Simulation summary

* Br3 Ca1 Cl3 Mg1 Tl2 (space group #1): LDA (remark: doubtful: it includes the strain energy of another functional's geometry) ΔE_mix vs. R-3 CaMgTl2Cl6 and R-3 CaMgTl2Br6 -6.598 meV atom⁻¹